* Ga5AlB2N8 [P3m1], at 3 GPa: HSE06 volumetric strain -1.312 %
* Pt4S [P-421c], at 2.5 GPa: r2SCAN volumetric strain -1.273 %
* IrPd$_2$ [I4/mmm, #139], external pressure of 8 GPa: r2SCAN volumetric strain -3.045 %
* C$_5$Ge$_2$Si$_7$ [R3m, #160], external pressure of 2 GPa: r²SCAN+rVV10 volumetric strain -2.577 %
* rutile O$_2$W, external pressure of 4.5 GPa: r2SCAN volumetric strain -1.374 %
* Mg$_2$MnS$_8$Sc$_3$ [R$\bar{3}$m, #166], external pressure of 2 GPa: PBEsol volumetric strain -2.499 %
* B$_4$Ga$_3$N$_4$P$_3$ [R3m, #160], external pressure of 1.5 GPa: r²SCAN+rVV10 volumetric strain -1.480 %
* Mn$_2$S$_3$ [R$\bar{3}$c, #167], external pressure of 3 GPa: PBEsol volumetric strain -2.846 %
* Ag$_2$AuNi [P4/mmm, #123], external pressure of 3 GPa: r2SCAN volumetric strain -2.064 %
* AlPd$_8$ [I4/mmm, #139], external pressure of 6 GPa: r2SCAN volumetric strain -2.953 %
* Pb5SnZnSe7 [R3m], at 6 GPa: r2SCAN volumetric strain -9.729 %
* Ruddlesden–Popper O$_7$Sr$_3$V$_2$ [I4/mmm, #139], external pressure of 1.5 GPa: r2SCAN volumetric strain -0.961 %
* CSe$_2$ [P4$_2$/mnm, #136], external pressure of 1 GPa: HSE06+D3 volumetric strain -18.33 %
* MgCuZn2O4 [#121], at 2 gigapascals: r2SCAN volumetric strain -1.364 %
* C$_{10}$H$_{12}$P$_2$O$_4$ [P$\bar{1}$, #2], external pressure of 0.5 GPa: r²SCAN+D3(BJ) volumetric strain -4.232 %
* ordered Hf$_{0.5}$Ti$_{2.5}$C$_2$ [P3m1, #156], external pressure of 12 GPa: r2SCAN volumetric strain -6.826 %